Calculated properties

monoclinic CrLi₃O₄ [Pc, No. 7] by r2SCAN+U -> energy above hull 0.0 meV/atom, density 2.73 g/cm³
triclinic C₂₄H₃₂CuN₈O₄S₂ [P1̄, No. 2] by r2SCAN+rVV10 -> volume 9 Å³ per atom
C15b Ni₅Hf by DFT-r2SCAN -> bulk modulus 205 GPa
hexagonal WTiZnBa₃O₉ [P6₃mc, No. 186] by DFT-r2SCAN -> shear modulus 51.6 GPa, Young's modulus 136 GPa, Poisson ratio 0.32, density 6.83 g/cm³, hydrostatic bulk modulus 123 GPa, universal anisotropy index 0.40